Calculations on Hf2FePtSb2 (space group No. 122) with r²SCAN (remark: without LO-TO splitting) yield a highest optical phonon frequency at Γ of 262 1/cm. With r²SCAN, we obtain for cobaltite (cobalt sulfarsenide) (remark: without LO-TO splitting) a highest optical phonon frequency at Γ of 407 1/cm.